First-principles data

r2SCAN predicts that CuNi3Si8 in Pm-3m has a modulus of rigidity (G) of 38 GPa and a Young's modulus (Y) of 106 GPa.

r2SCAN predicts that Pt23Ti3Mg2 in Pmmm has an E_f of -0.61 eV atom⁻¹.

r2SCAN predicts that yttrium oxyiodide in P4/nmm has a modulus of rigidity (G) of 19 GPa and a Young's modulus (Y) of 46 GPa.

HSE06 gives W2ZrSrN6 in C2/c an E_f of -0.91 eV atom⁻¹.

r2SCAN gives the (311) surface of VMg7O8 in Fm-3m (remark: may be polar) an E_surf of 2.15 J m⁻².

HSE06 predicts that SnAlCuLiRbS5 in P2221 has a net spin moment of 0.00 μ_B/atom.

r2SCAN+rVV10 predicts that the (10-10) surface of Al3Ca in P63/mmc has an E_surf of 0.86 J m⁻².

r2SCAN+rVV10 gives AgSbS in Pnma a ρ_calc of 5.45 g/cm^3, an energy relative to the most stable decomposition products of 72 meV/atom and an E_coh per atom of 3.12 eV atom⁻¹.

r2SCAN gives Ta4TiAlLa4KO20 in P-1 a surface energy weighted by Wulff facet area fractions of 0.33 J m⁻², a surface area fraction of the dominant form on the equilibrium crystal shape of 78 %, a flatness of the equilibrium crystal habit of 6.98, an elongation of the equilibrium crystal habit of 1.03, a sphericity of the Wulff shape of 0.52 and an energy of formation of a 5 nm nanocrystal of -3.282 eV atom⁻¹.

r2SCAN gives FeAl in Imma an E_f of -0.24 eV atom⁻¹. In experiments on FeAl (B2, Pm-3m), the formation enthalpy is -12.2 kcal/mol.

HSE06 predicts that Pt3Zn10O16 in Pmmm has a calculated smallest direct gap of 2.87 eV and a ρ_calc of 7.80 g/cm^3.

r2SCAN predicts that Al2MgCaSi2N6 in P1 has a ρ_calc of 3.21 g/cm^3, an energy relative to the most stable decomposition products of 21 meV/atom and an E_coh per atom of 5.56 eV atom⁻¹.

r2SCAN gives double perovskite TaLa2LiO6 an atomic volume of 12.9 Å3/atom.

r2SCAN gives Mn4GeAs in P4mm a modulus of rigidity (G) of 40 GPa and a Young's modulus (Y) of 101 GPa.

r2SCAN gives the (111) surface of CeBa2O4 in Pbam an ionization energy of 3.79 eV.

r2SCAN gives BeCu in Pm-3m a ρ_calc of 6.31 g/cm^3, an energy relative to the most stable decomposition products of -2 meV/atom, an E_coh per atom of 3.96 eV atom⁻¹ and a density of states at the Fermi energy of 0.23 per eV per atom.